zirconium disilicide (Cmcm), sulfur trapped by the zirconium vacancy, S adjacent to 2 Si and 5 Zr, with off-site displacement of host Si | r²SCAN | shortest S-Si interatomic distance 2.44 Å | shortest S-Zr interatomic distance 2.67 Å | off-center displacement of S from the vacancy at the nearest ideal Si site 0.11 Å | S displacement from the center of the nearest Zr vacancy 2.9 Å
iridium monosilicide (Pnma), S interstitial defect, minimum-energy S site, neighbors: 1 Si and 3 Ir, with Si dislodged from host lattice sites | r²SCAN | shortest S-Si interatomic distance 2.05 Å | shortest S-Ir interatomic distance 2.21 Å | off-center displacement of S from the vacancy at the nearest ideal Si site 1.24 Å